Computed values

We ran HSEsol on the LuCuNI (11-20) surface in No. 156 (3.7 Å film) and found that its calculated direct band gap is 2.792 eV.
When a neutral Se-site vacancy (next to 1 Cd and 3 Zn) in ordered Cd0.5Zn0.5Se in No. 160 (under +2% of biaxial strain in the (0001) plane ({111} on the underlying cubic axes), 28-atom cell, from the pure elements) is calculated with PBE+D3 (remark: doubtful: it includes the strain energy of another functional's geometry), the formation enthalpy is 3.08 eV.
When the (100) surface of Ca2CuO2Cl2 in I4/mmm (5.7 Å film) is calculated with r2SCAN (remark: doubtful), the electronic density of states near the Fermi level (within about 0.2 eV) is 0.236 states/eV per atom.
We ran PBEsol on the wurtzite BN (10-10) surface (13.2 Å film) and found that its E_vac − E_VBM is 6.47 eV.
When In2GaAlSb4 in No. 25 is calculated with PBEsol, the lattice constant a is 4.467 angstrom, the b-axis length is 8.938 angstrom and the length of lattice vector c is 6.336 angstrom.
We ran r2SCAN on Br substituting for S in HfSSe in P3m1 (1 in 9) (remark: doubtful) and found that its total spin magnetic moment of the cell is 0.005 μ_B and its largest on-site spin moment is 0.000 μ_B.
When Li2GaInO4 in No. 20 is calculated with AM05, the direction-averaged hole mass mh (harmonic mean) is 1.399 mₑ.
When Mo substituting for W (site 3 of 3) in NbW3Se8 in Pmm2 (1 in 6) is calculated with r²SCAN+rVV10 (remark: doubtful), the electronic density of states near the Fermi level (within about 0.4 eV) is 0.238 states/eV per atom.
We ran HSE06@PBE on a (11-20) film of KBiS2 (about 10 Å thick, with Na for the outermost K) and found that its EA is 3.48 eV.
We ran PBEsol on YIn3O6 in No. 7 and found that its volume per atom is 12.7 Å³/atom.
When a Sn atom occupying a Ge lattice site in Y2Ge2Te5 in No. 164 (1 in 8) is calculated with r2SCAN (remark: doubtful: it includes the strain energy of another functional's geometry), the substitution energy E_sub is -0.51 eV.
We ran MEAM (force field) on the CoAl7 (110) surface in No. 10 (12.1 Å film) and found that its surface energy is 0.81 J m-2.
When a neutral Mg-site vacancy (site 2 of 2) in Mg2GaAl3O8 in No. 1 (28-atom cell, from the pure elements) is calculated with r2SCAN, the formation enthalpy is 9.00 eV.
When Ge substituting for Ta in Ba2RuTaO6 in Fm-3m (1 in 4) is calculated with PBEsol, the electronic density of states near the Fermi level (within about 0.4 eV) is 0.349 states/eV per atom, the degree of spin polarisation around EF is -53.38 %, the total spin magnetic moment of the cell is 5.001 μ_B and the largest on-site spin moment is 0.895 μ_B.
When Sn2PtS4Se2 in C2/m is calculated with PBE+D3(BJ), the lattice constant a is 12.62 angstrom, the b-axis length is 3.706 angstrom, the length of lattice vector c is 8.727 angstrom, the D_calc is 6.003 g cm⁻³, the average nearest-neighbour interatomic distance is 2.494 angstrom and the conventional unit cell angle β is 103.1 degrees.
When the TiCoNi2Al2 (010) surface in No. 38 (4.0 Å film) is calculated with EAM (force field), the surface energy is 1.40 J m-2.